MACE-MPA-0 (machine-learned potential) predicts that RbHI2 (I4/mcm, tetragonal) has an elastic tensor component C44 of 3.89 GPa, a maximum zone-centre vibrational frequency of the computational cell of 853.1 cm-1, a ν_H of 0.266, a polycrystalline longitudinal elastic wave velocity v_l of 2.163 km/s, a polycrystalline shear wave velocity of 1.221 km/s and a Θ_D (elastic) of 118.7 K.

r²SCAN predicts that ordered Cd0.8Zn0.2O (R3m, rhombohedral) has an elastic tensor component C44 of 12.52 GPa, a ν_H of 0.426, a polycrystalline longitudinal elastic wave velocity v_l of 4.559 km/s, a polycrystalline shear wave velocity of 1.635 km/s and a Θ_D (elastic) of 222.5 K.

MACE-MPA-0 (machine-learned potential) gives B4CO4 (I-4, tetragonal) an elastic tensor component C44 of 210.6 GPa, a ν_H of 0.177, a polycrystalline longitudinal elastic wave velocity v_l of 12.23 km/s, a polycrystalline shear wave velocity of 7.667 km/s and a Θ_D (elastic) of 1315 K.

PET-OMat-S (machine-learned potential) gives LaYBi2 (R-3m, rhombohedral) an elastic tensor component C44 of 37.03 GPa, a ν_H of 0.291, a polycrystalline longitudinal elastic wave velocity v_l of 3.203 km/s, a polycrystalline shear wave velocity of 1.740 km/s and a Θ_D (elastic) of 177.8 K.

PET-MAD-S 1.6 (machine-learned potential) predicts that CsGeSbBr6 (P312, trigonal) has an elastic tensor component C44 of 6.93 GPa, a ν_H of 0.352, a polycrystalline longitudinal elastic wave velocity v_l of 2.509 km/s, a polycrystalline shear wave velocity of 1.199 km/s and a Θ_D (elastic) of 116.0 K.

PET-MAD-S 1.6 (machine-learned potential) gives YZr3C2S2 (P3m1, trigonal) an elastic tensor component C44 of 111.2 GPa, a ν_H of 0.206, a polycrystalline longitudinal elastic wave velocity v_l of 6.884 km/s, a polycrystalline shear wave velocity of 4.188 km/s and a Θ_D (elastic) of 543.2 K.

MEAM (force field) gives FeCo3Ni3 (R3m, rhombohedral) an elastic tensor component C44 of 75.86 GPa, a ν_H of 0.322, a polycrystalline longitudinal elastic wave velocity v_l of 6.133 km/s, a polycrystalline shear wave velocity of 3.142 km/s and a Θ_D (elastic) of 469.4 K.

SevenNet-l3i5 (machine-learned potential) gives Co11Pd3 (P3m1) an elastic tensor component C44 of 60.56 GPa and a ν_H of 0.356.

PET-OMat-S (machine-learned potential) predicts that La3Sb2S (P-3m1, trigonal) has an elastic tensor component C44 of 47.17 GPa, a ν_H of 0.274, a polycrystalline longitudinal elastic wave velocity v_l of 4.053 km/s, a polycrystalline shear wave velocity of 2.261 km/s and a Θ_D (elastic) of 236.9 K.

PET-OMAD-S (machine-learned potential) predicts that CaHf4Zn5 (P4/mmm, tetragonal) has an elastic tensor component C44 of 63.73 GPa, a ν_H of 0.318, a polycrystalline longitudinal elastic wave velocity v_l of 3.833 km/s, a polycrystalline shear wave velocity of 1.981 km/s and a Θ_D (elastic) of 250.5 K.

MACE-MPA-0 (machine-learned potential) predicts that Ta2Nb (I4/mmm) has an elastic tensor component C44 of 21.29 GPa, a ν_H of 0.430, a polycrystalline longitudinal elastic wave velocity v_l of 4.004 km/s, a polycrystalline shear wave velocity of 1.404 km/s and a Θ_D (elastic) of 180.3 K.

MACE-MPA-0 (machine-learned potential) predicts that AgIn4 (I4/mmm, tetragonal) has an elastic tensor component C44 of 3.50 GPa, a ν_H of 0.433, a polycrystalline longitudinal elastic wave velocity v_l of 2.459 km/s, a polycrystalline shear wave velocity of 0.844 km/s and a Θ_D (elastic) of 97.92 K.

PET-OMAD-S (machine-learned potential) gives Sr2CaAg3 (P-3m1, trigonal) an elastic tensor component C44 of 16.05 GPa, a ν_H of 0.285, a polycrystalline longitudinal elastic wave velocity v_l of 3.189 km/s, a polycrystalline shear wave velocity of 1.750 km/s and a Θ_D (elastic) of 193.6 K.

PET-OMat-S (machine-learned potential) predicts that TiCo2Al2 (I4mm, tetragonal) has an elastic tensor component C44 of 103.0 GPa, a ν_H of 0.274, a polycrystalline longitudinal elastic wave velocity v_l of 6.711 km/s, a polycrystalline shear wave velocity of 3.746 km/s and a Θ_D (elastic) of 529.9 K.

MACE-MPA-0 (machine-learned potential) gives Li3PO4 (I-42m, tetragonal) an elastic tensor component C44 of 59.79 GPa, a ν_H of 0.248, a polycrystalline longitudinal elastic wave velocity v_l of 7.261 km/s, a polycrystalline shear wave velocity of 4.204 km/s and a Θ_D (elastic) of 641.7 K.

As measured, InAs (F-43m) has a Poisson's ratio of 0.3, a longitudinal speed of sound of 4.28 km/s, a transverse speed of sound of 2.35 km/s and a Debye temperature of 249 K (bulk value). r²SCAN predicts that wurtzite InAs (P63mc, hexagonal) has an elastic tensor component C44 of 23.09 GPa, a ν_H of 0.288, a polycrystalline longitudinal elastic wave velocity v_l of 4.154 km/s, a polycrystalline shear wave velocity of 2.266 km/s and a Θ_D (elastic) of 246.4 K.